Simulation summary

ferroelectric orthorhombic (Pca2_1) Hf0.5Zr0.5O2(001) sandwiched between short-circuited Si-terminated CoSi2(001) electrodes, 8 cation planes thick, ordered alloy, fluorite-type CoSi2 strained to fit the film, abrupt single-domain model, polarization counted from cubic fluorite, with 1/2 O removed and 1/2 F added for each outermost cation at its top interface, polarized toward the top interface, at the interface that the polarization points away from by r2SCAN+rVV10 (remark: not checked against measurements; the electrode is strained by up to 5.1%) => surface density of contacts between the film's O and the electrode's Si 7.6 per nm², closest O(film)···Si(electrode) contact 1.67 Å, average O(film)–Si(electrode) bond length 1.67 Å, surface density of contacts between the film's Zr and the electrode's Si 7.6 per nm², closest Zr(film)···Si(electrode) contact 3.18 Å, average Zr(film)–Si(electrode) bond length 3.27 Å